We ran HSE06 on Zr₂TiVC₄(11-20) in R3m, #160 (film 4.7 angstroms in thickness) and found that its calculated electronic band gap is 0.00 eV.
We ran AM05 on SnGeSeTe(010) in R3m, #160 (film 6.3 angstroms in thickness) and found that its calculated electronic band gap is 0.44 eV.